Simulation summary

Crystal	Symmetry	Functional	Remark	Result
Sn7SSe4Te2	R-3m	MACE-MPA-0 (machine-learned potential)	-	shear modulus (VRH average) 20.31 GPa; VRH-averaged elastic modulus E 53.01 GPa; c11 71.47 GPa; c12 28.20 GPa; c13 37.43 GPa; c33 59.29 GPa
rhombohedral aluminum carbide	-	GGA-PBEsol	-	shear modulus (VRH average) 114.2 GPa; VRH-averaged elastic modulus E 278.6 GPa; c11 330.5 GPa; c12 120.6 GPa; c13 54.51 GPa
half-Heusler NiYSb	-	SevenNet-0 (machine-learned potential)	-	shear modulus (VRH average) 32.39 GPa; VRH-averaged elastic modulus E 86.97 GPa; c11 154.2 GPa; c12 61.03 GPa; c44 25.30 GPa; Poisson's ratio from the Hill-averaged bulk and shear moduli 0.343
CuMoTi6	Pmmm	EAM (force field)	doubtful: it relaxed to a cell whose proportions differ from the given one's by over 8%	shear modulus (VRH average) 44.96 GPa; VRH-averaged elastic modulus E 120.3 GPa; Poisson's ratio from the Hill-averaged bulk and shear moduli 0.338; isotropic aggregate V_P 5.751 km/s; transverse elastic wave velocity in the polycrystal 2.848 km/s; Θ_D (elastic) 372.1 K